Simulation summary

| Formula | Symmetry | Method | Remark | Average DOS within approximately ±0.4 eV of the Fermi level [states/eV per atom] | Formation energy referenced to the P4/mmm phases of LaPdGa2Al4 and LaPtGa2Al4 [meV per atom] |
|---|---|---|---|---|---|
| La2PdPtGa4Al8 | I4/mmm | rMS-RPBEl | doubtful: the cell isn't fully relaxed | 0.221 | 1.611 |